compound  method  remark  minimum energy thermochemically required for the reaction at 0 K [eV]
gas-phase ion-pair formation e⁻ + Ti(OMe)3(SMe) → Ti(OMe)3⁺ + SMe⁻ + e⁻  ωB97M-V//ωB97X-D3(BJ)  not checked against measurements  7.68